Relaxed structures from a DFT study of the reaction O-Co(MeCp)* + H2O → O-Co(OH)* + MeCpH (co-reactant's ligand exchange; following O-H* + Co(MeCp)2 → O-Co(MeCp)* + MeCpH; the grafted Co is bonded to one O and one OH of the surface) on α-cristobalite SiO2(101) with 4.9 single silanols per nm²

They can include metastable forms and reference structures, such as a clean host or a free molecule. Learned potentials proposed many of the starting structures, and made any amorphous part.

A slab (CoH16O65Si32, net moment 3 μB), relaxed in r2SCAN+rVV10 with the first 40 atoms held:
114
Lattice="12.8567 0 0 -2.0524 12.6918 0 0 0 25" pbc="T T F"
H 7.08 2.814 6
H 3.353 5.987 6
H -0.375 9.16 6
H 8.755 12.333 6
H 1.73 0.184 6.474
H 10.859 3.357 6.474
H 7.132 6.53 6.474
H 3.405 9.703 6.474
O 5.86 1.102 7.332
O 2.133 4.275 7.332
O 11.262 7.448 7.332
O 7.535 10.621 7.332
Si 6.589 2.542 7.355
Si 2.862 5.715 7.355
Si -0.866 8.888 7.355
Si 8.264 12.061 7.355
Si 2.254 0.294 7.843
O 9.266 0.518 7.774
Si 11.383 3.467 7.843
O 5.539 3.691 7.774
Si 7.656 6.64 7.843
O 1.812 6.864 7.774
Si 3.929 9.813 7.843
O 10.942 10.037 7.774
O 0 2.816 7.898
O 9.129 5.989 7.898
O 5.402 9.162 7.898
O 1.675 12.335 7.898
Si 5.232 0.017 8.345
O 2.383 1.84 8.29
Si 1.505 3.19 8.345
O 11.512 5.013 8.29
Si 10.634 6.363 8.345
O 7.785 8.186 8.29
Si 6.907 9.536 8.345
O 4.058 11.358 8.29
O 7.806 2.577 8.414
O 4.078 5.75 8.414
O 0.351 8.923 8.414
O 9.48 12.096 8.414
Si 9.107 1.721 8.846
O 10.408 2.676 8.864
Si 5.375 4.89 8.853
O 6.678 5.845 8.864
Si 1.651 8.065 8.855
O 2.953 9.022 8.863
Si 10.779 11.239 8.852
O -0.774 12.193 8.863
O 5.277 0.655 9.826
O 1.54 3.842 9.819
O 10.63 7.003 9.828
O 6.912 10.161 9.833
O 8.933 1.138 10.345
O 5.166 4.29 10.338
O 1.469 7.496 10.356
O 10.574 10.676 10.35
O 0.084 2.188 11.226
O 1.75 11.68 11.216
Si 4.581 0.401 11.251
Si 0.872 3.603 11.262
O 9.17 5.394 11.296
Si 9.979 6.797 11.291
O 5.479 8.518 11.316
Si 6.278 9.92 11.292
O 3.569 1.61 11.581
O -0.139 4.811 11.601
O 8.992 8.027 11.638
O 5.261 11.146 11.627
Si 9.438 1.394 11.861
Si 5.661 4.495 11.868
Si 1.946 7.703 11.892
Si 11.082 10.891 11.873
O 10.894 0.763 12.13
O 7.13 3.861 12.074
O 3.411 7.084 12.148
O -0.313 10.247 12.076
O 9.543 2.958 12.212
O 5.784 6.059 12.223
O -1.625 12.461 12.236
O 2.064 9.273 12.271
O 5.741 0.414 12.396
Si 12.444 1.141 12.363
O 2.032 3.602 12.391
Si 8.652 4.302 12.38
O 11.163 6.79 12.391
Si 4.966 7.435 12.426
O 7.442 9.988 12.406
Si 1.218 10.658 12.372
Si 3.344 2.723 12.739
Si 5.062 12.33 12.696
O 8.375 0.619 12.82
O 4.62 3.71 12.834
Si -0.377 5.928 12.755
O 0.889 6.933 12.844
Si 8.777 9.146 12.799
O 10.039 10.153 12.856
O -0.192 1.823 13.828
O 1.484 11.341 13.81
O 8.753 4.888 13.884
O 5.319 7.986 13.896
O 3.006 1.958 14.14
H 3.275 1.033 14.2
H 0.713 1.796 14.167
O -0.689 5.201 14.174
H 9.618 5.153 14.215
O 4.779 11.662 14.201
H -0.426 4.28 14.271
O 8.598 8.498 14.266
H 7.757 8.056 14.43
H 4.699 8.46 14.508
H 5.5 11.182 14.628
Co 2.972 10.764 14.681
O 3.836 9.418 15.533
H 3.424 8.922 16.244
